Calculated properties

When rhombohedral BaTl₂Se₂O₈ (R3̄m) is calculated with SOGGA, the formation energy from the elements is -1.3 eV atom⁻¹. We ran r2SCAN meta-GGA on monoclinic In₂BAl₅N₈ (Cm) and found that its formation energy from the elements is -1.0 eV atom⁻¹. When tetragonal Pb₂SnSiAs₄ (I4̄) is calculated with GGA-PBEsol, the formation energy from the elements is 0.1 eV atom⁻¹. We ran SevenNet-0 (machine-learned potential) on triclinic PbBiAsS₅ (P1̄) and found that its formation energy from the elements is -0.2 eV atom⁻¹. When Ta2Pt2AlIn (P-4m2) is calculated with SevenNet-l3i5 (machine-learned potential), the formation energy from the elements is -0.5 eV atom⁻¹. When orthorhombic TaTi₃C₂Si₂ (Pmm2) is calculated with GGA-PBEsol, the formation energy from the elements is -0.4 eV atom⁻¹. We ran PBEsol+D3(BJ) on C4H3ClN2 (P21/c) (remark: doubtful: it includes the strain energy of another functional's geometry) and found that its formation energy from the elements is 0.0 eV atom⁻¹. When orthorhombic Ga₅Al₃Sb₈ (gallium aluminum antimonide) (Amm2) is calculated with r2SCAN meta-GGA, the formation energy from the elements is -0.2 eV atom⁻¹. When triclinic NaCuI₆ (sodium copper iodide) (P1̄) is calculated with r2SCAN meta-GGA, the formation energy from the elements is -0.6 eV atom⁻¹. We ran rev-vdW-DF2 on monoclinic P₂AsSe₂ (C2/m) and found that its formation energy from the elements is 0.0 eV atom⁻¹. We ran SevenNet-0 (machine-learned potential) on orthorhombic Mo₄Co₂CuNi intermetallic (Pmm2) and found that its formation energy from the elements is 0.0 eV atom⁻¹. We ran PET-OMat-S (machine-learned potential) on orthorhombic Ni₃Pt₂Ga intermetallic (Cmmm) and found that its formation energy from the elements is -0.3 eV atom⁻¹. We ran r2SCAN meta-GGA on EuPtAs2 (Cmcm) (remark: doubtful: it includes the strain energy of another functional's geometry) and found that its formation energy from the elements is -1.0 eV atom⁻¹. We ran r2SCAN meta-GGA on rhombohedral Pb₂Sn₂MgTe₅ (lead tin magnesium telluride) (R3m) and found that its formation energy from the elements is -0.5 eV atom⁻¹. We ran r2SCAN meta-GGA on orthorhombic ScInSn intermetallic (Cmcm) and found that its formation energy from the elements is -0.5 eV atom⁻¹. We ran GGA-PBEsol on In2TeSe (Fmmm) and found that its formation energy from the elements is -0.3 eV atom⁻¹. We ran r²SCAN+rVV10 on cubic TaMoNiAl intermetallic (F4̄3m) and found that its formation energy from the elements is -0.2 eV atom⁻¹. When Pb2UP2O10 (C2/m) is calculated with r2SCAN meta-GGA, the formation energy from the elements is -2.4 eV atom⁻¹. We ran PET-OMat-S (machine-learned potential) on monoclinic Mo₃Se₂S₂ (C2/m) and found that its formation energy from the elements is -0.5 eV atom⁻¹. When tetragonal Ti₈Mn₃Ag intermetallic (P4/mmm) is calculated with GGA-PBEsol, the formation energy from the elements is -0.2 eV atom⁻¹. We ran r2SCAN meta-GGA on BiTaSe4 (Pnna) (remark: doubtful: it includes the strain energy of another functional's geometry) and found that its formation energy from the elements is -0.4 eV atom⁻¹. We ran r2SCAN meta-GGA on rhombohedral Rb₄BeAsP (R3m) and found that its formation energy from the elements is -0.5 eV atom⁻¹. When tetragonal Sn₅Ge₃O₈ (P4mm) (P4mm-type order, 50% pairs of dissimilar atoms) is calculated with DFT-LDA (remark: doubtful: it includes the strain energy of another functional's geometry), the formation energy from the elements is -1.4 eV atom⁻¹. When triclinic Mg₃ZnPb₂S₄Se₂ (P1) is calculated with GGA-PBEsol, the formation energy from the elements is -0.9 eV atom⁻¹.